{"compound": "wurtzite Zn0.67Mg0.33O with Na on 4.17% of the cation sites and compensating vacancies on 2.08% of the O sites", "system": "stress-free, Zn30Mg16Na2O47 SQS supercell, one configuration, monodomain", "method": "LDA", "remark": "not checked against measurements", "elastic constant C11 [GPa]": 194, "elastic constant C12 [GPa]": 117, "elastic constant C13 [GPa]": 103, "elastic constant C33 [GPa]": 177, "elastic constant C44 [GPa]": 39}
{"compound": "wurtzite AlN with Zn on 6.25% of the cation sites and W on 2.08% of the cation sites", "system": "stress-free, one quasi-random Al44Zn3WN48 cell, single domain", "method": "r²SCAN", "remark": "not checked against measurements", "elastic constant C11 [GPa]": 386, "elastic constant C12 [GPa]": 137, "elastic constant C13 [GPa]": 105, "elastic constant C33 [GPa]": 350, "elastic constant C44 [GPa]": 114}
{"compound": "polar orthorhombic HfO2 (space group 29) with cation-site Gd at 6.25% and compensating O vacancies on 1.56% of the O sublattice", "system": "(111) film, -1% biaxial strain, Hf30Gd2O63 SQS cell, single domain, axis 1 = long axis, axis 3 ∥ P (fluorite reference)", "method": "LDA", "remark": "not checked against measurements", "elastic constant C11 [GPa]": 423, "elastic constant C22 [GPa]": 403, "elastic constant C33 [GPa]": 390, "elastic constant C23 [GPa]": 141, "elastic constant C13 [GPa]": 145, "elastic constant C12 [GPa]": 179}
{"compound": "zinc- and silicon-codoped wurtzite AlN, with 12.5% and 12.5% of cation sites occupied, respectively", "system": "stress-free, Al36Zn6Si6N48 SQS supercell, one configuration, monodomain", "method": "r2SCAN+rVV10", "remark": "not checked against measurements", "elastic constant C11 [GPa]": 389, "elastic constant C12 [GPa]": 138, "elastic constant C13 [GPa]": 107, "elastic constant C33 [GPa]": 383, "elastic constant C44 [GPa]": 112}
{"compound": "lithium- and tantalum-codoped wurtzite GaN, with 8.33% and 8.33% of cation sites occupied, respectively", "system": "stress-free, Ga40Li4Ta4N48 SQS supercell, one configuration, monodomain", "method": "GGA-PBEsol", "remark": "not checked against measurements", "elastic constant C11 [GPa]": 289, "elastic constant C12 [GPa]": 121, "elastic constant C13 [GPa]": 89, "elastic constant C33 [GPa]": 272, "elastic constant C44 [GPa]": 77}
{"compound": "polar orthorhombic (Pca21) ZrO2 with Sr on 3.12% of the cation sites and compensating vacancies on 1.56% of the O sites", "system": "stress-free, one quasi-random Zr31SrO63 cell, single domain, axis 1 the long one and 3 along the polarization as counted from fluorite", "method": "LDA", "remark": "not checked against measurements", "elastic constant C11 [GPa]": 382, "elastic constant C22 [GPa]": 369, "elastic constant C33 [GPa]": 359, "elastic constant C23 [GPa]": 125, "elastic constant C13 [GPa]": 127, "elastic constant C12 [GPa]": 158}
{"compound": "polar orthorhombic (Pca21) Hf0.5Zr0.5O2 with Y on 12.5% of the cation sites and compensating vacancies on 3.12% of the O sites", "system": "(001) film at +2% biaxial strain, one quasi-random Hf14Zr14Y4O62 cell, single domain, axis 1 the long one and 3 along the polarization as counted from fluorite", "method": "r2SCAN+rVV10", "remark": "not checked against measurements", "elastic constant C11 [GPa]": 255, "elastic constant C22 [GPa]": 343, "elastic constant C33 [GPa]": 345, "elastic constant C23 [GPa]": 109, "elastic constant C13 [GPa]": 85, "elastic constant C12 [GPa]": 81}
{"compound": "wurtzite GaN with 33.3% Sc on the cation sublattice, the Sc atoms filling neighboring basal planes in turn", "system": "Ga32Sc16N48 supercell, cell relaxed to zero stress, no domain walls", "method": "r2SCAN+rVV10", "remark": "not checked against measurements", "elastic constant C11 [GPa]": 293, "elastic constant C12 [GPa]": 124, "elastic constant C13 [GPa]": 115, "elastic constant C33 [GPa]": 290, "elastic constant C44 [GPa]": 58}
{"compound": "polar orthorhombic Hf0.5Zr0.5O2 (space group 29) with cation-site Ba at 3.12% and compensating O vacancies on 1.56% of the O sublattice", "system": "(001) film, 0% biaxial strain, Zr16Hf15BaO63 SQS cell, single domain, axis 1 = long axis, axis 3 ∥ P (fluorite reference)", "method": "r²SCAN", "remark": "not checked against measurements", "elastic constant C11 [GPa]": 348, "elastic constant C22 [GPa]": 364, "elastic constant C33 [GPa]": 369, "elastic constant C23 [GPa]": 119, "elastic constant C13 [GPa]": 101, "elastic constant C12 [GPa]": 129}
{"compound": "wurtzite GaN with zirconium substituted on 12.5% of cation sites and a compensating cation-vacancy concentration of 4.17% of cation sites", "system": "stress-free, Ga40Zr6N48 SQS supercell, one configuration, monodomain", "method": "HSE", "remark": "not checked against measurements", "elastic constant C11 [GPa]": 306, "elastic constant C12 [GPa]": 130, "elastic constant C13 [GPa]": 100, "elastic constant C33 [GPa]": 284, "elastic constant C44 [GPa]": 85}
{"compound": "calcium- and hafnium-codoped wurtzite AlN, with 16.7% and 16.7% of cation sites occupied, respectively", "system": "(0001) film, 0% biaxial strain, one Al32Ca8Hf8N48 SQS, single-domain", "method": "r²SCAN", "remark": "not checked against measurements", "elastic constant C11 [GPa]": 272, "elastic constant C12 [GPa]": 129, "elastic constant C13 [GPa]": 113, "elastic constant C33 [GPa]": 224, "elastic constant C44 [GPa]": 83}
{"compound": "w-AlN with 16.7% Y on the cation sublattice, ordered as complete columns parallel to c", "system": "Al40Y8N48 supercell, cell relaxed to zero stress, no domain walls", "method": "HSE", "remark": "not checked against measurements", "elastic constant C11 [GPa]": 323, "elastic constant C12 [GPa]": 146, "elastic constant C13 [GPa]": 112, "elastic constant C33 [GPa]": 318, "elastic constant C44 [GPa]": 102}
{"compound": "wurtzite AlN with Be on 12.5% of the cation sites and Zr on 12.5% of the cation sites", "system": "stress-free, one quasi-random Al36Be6Zr6N48 cell, single domain", "method": "r²SCAN", "remark": "not checked against measurements; linear only in small strains", "elastic constant C11 [GPa]": 341, "elastic constant C12 [GPa]": 142, "elastic constant C13 [GPa]": 118, "elastic constant C33 [GPa]": 272, "elastic constant C44 [GPa]": 109}
{"compound": "polar orthorhombic (Pca21) ZrO2 with Sc on 3.12% of the cation sites and Nb on 3.12% of the cation sites", "system": "zero stress, single Zr30ScNbO64 SQS, single domain, axis 1 ∥ long axis, axis 3 ∥ P (fluorite reference)", "method": "LDA", "remark": "not checked against measurements", "elastic constant C11 [GPa]": 400, "elastic constant C22 [GPa]": 391, "elastic constant C33 [GPa]": 372, "elastic constant C23 [GPa]": 132, "elastic constant C13 [GPa]": 127, "elastic constant C12 [GPa]": 164}
{"compound": "polar orthorhombic Hf0.5Zr0.5O2 (space group 29) with cation-site Ca at 6.25% and compensating O vacancies on 3.12% of the O sublattice", "system": "(111) film, +2% biaxial strain, Hf15Zr15Ca2O62 SQS cell, single domain, axis 1 = long axis, axis 3 ∥ P (fluorite reference)", "method": "r2SCAN+rVV10", "remark": "not checked against measurements", "elastic constant C11 [GPa]": 286, "elastic constant C22 [GPa]": 362, "elastic constant C33 [GPa]": 369, "elastic constant C23 [GPa]": 118, "elastic constant C13 [GPa]": 88, "elastic constant C12 [GPa]": 114}
{"compound": "wz-AlN with a cation-site Lu concentration of 33.3%", "system": "(0001) film, -2% biaxial strain, one Al32Lu16N48 SQS, single-domain", "method": "GGA-PBEsol", "remark": "not checked against measurements", "elastic constant C11 [GPa]": 282, "elastic constant C12 [GPa]": 146, "elastic constant C13 [GPa]": 129, "elastic constant C33 [GPa]": 250, "elastic constant C44 [GPa]": 69}